Computed values

| Formula | Symmetry | Theory | Largest atomic magnetic moment [μ_B] | Magnetization [T] | Lowest energy among non-FM spin configurations, referenced to FM [meV per magnetic atom] |
|---|---|---|---|---|---|
| Ag1 Br3 F1 K2 | Amm2 | r2SCAN+rVV10 | 0.27 | 0.00 | -33 |